Computed values

- RhMnB (101) surface (Pnma): DFT-r2SCAN surface energy 1.94 J/m²
- CoRuO5B (P21/c): r2SCAN+U calculated least direct gap 0.72 eV
- CrZn7Li12Si4O24 (Pm): DFT-r2SCAN bulk modulus 90 GPa
- MnRhAl2 (I4/mmm), (213) surface: DFT-PBEsol surface energy 2.12 J/m²
- zinc-blende manganese telluride (100) surface: r2SCAN+rVV10 (remark: may be polar) surface energy 1.52 J/m²
- HfInScS5 (I41/amd): r2SCAN+rVV10 energy of formation -1.58 eV per atom
- Mn3NiSi (P213), (210) surface: DFT-r2SCAN work function 4.23 eV
- Ti4Sc3N8 (C2/m): DFT-r2SCAN volume 10.8 Å³ per atom
- Mo2MgSe7 (P1): r2SCAN+rVV10 energy of formation -0.58 eV per atom
- FeGeS2 (C222): PET-OMat, harmonic, on a structure that the potential relaxed and DFT didn't lowest optical phonon at Γ (negative if imaginary) by a learned potential 17 cm⁻¹, highest phonon at Γ without the LO shift by a learned potential 347 cm⁻¹, lowest phonon among the waves that double the cell (negative if imaginary) by a learned potential 9 cm⁻¹, most imaginary phonon (negative, or 0 if there is none) by a learned potential 0 cm⁻¹, top of the phonon spectrum by a learned potential 352 cm⁻¹, mean phonon frequency by a learned potential 194 cm⁻¹
- chalcopyrite lithium indium telluride, light: 520, lifetime: 1, gap: G0W0, bands: semilocal: G0W0@r2SCAN, with r2SCAN's spin-orbit correction calculated band gap in the cell 2.49 eV [experiment: band gap = 1.46 eV (chalcopyrite)]
- AuAl (Pnma), no spin: DFT-r2SCAN shear modulus 28.1 GPa, Young's modulus 77.9 GPa